Computed values

According to r2SCAN, delta′-Ti2N (I4_1/amd, No. 141) has an electrical resistivity of a square nanowire 8 nm wide at 300 K (r2SCAN, with any SOC correction) of 50.6 μΩ·cm, a τ_Drude (300 K, r2SCAN, SOC-corrected where applicable) of 13.4 fs, a ρ_ph(77 K) from Ziman's formula (r2SCAN, with any SOC correction) of 3.97 μΩ·cm, an unscreened free-carrier plasma energy (r2SCAN meta-GGA, any SOC correction included) of 3.09 eV, a phonon-limited temperature coefficient of resistivity α (300 K) of 0.418 % per K and a ratio of worst-direction to best-direction resistivity in r2SCAN, after any SOC correction of 1.30.